La4SiAs2S (space group P2/m)
functional: r2SCAN+rVV10
average interband ε₂ between 800 and 2500 nm: 14

trigonal BaSi2 (space group P-3m1)
functional: DFT (r2SCAN)
average interband ε₂ between 800 and 2500 nm: 9.5

Al6Ag6Ca (space group Immm)
functional: DFT (r2SCAN)
average interband ε₂ between 800 and 2500 nm: 58

Pt5MgSi (space group P4/mmm)
functional: DFT (r2SCAN)
average interband ε₂ between 800 and 2500 nm: 34

AlSrGe3 (space group I4mm)
functional: DFT (r2SCAN)
average interband ε₂ between 800 and 2500 nm: 25

ErS (space group Fm-3m)
functional: DFT (r2SCAN)
average interband ε₂ between 800 and 2500 nm: 2.0

Au2CuPt (space group R3m)
functional: DFT (r2SCAN)
average interband ε₂ between 800 and 2500 nm: 34

LiIr3 (space group Imm2)
functional: DFT (r2SCAN)
average interband ε₂ between 800 and 2500 nm: 50